First-principles data

1. tetragonal Au2SiTe4(101) surface (space group I-42m, No. 121), 10.4 Å slab: HSE06 hybrid DFT work function 5.21 eV